Calculated properties

the Wulff shape of polar orthorhombic (Pca21) HfO2 (polar axis c, bare, built from the faces (001), (010), (011), (100), (101), (110), (111)) was studied in r2SCAN+rVV10 (remark: not checked against measurements), where its (011) facet area fraction equals 2 %.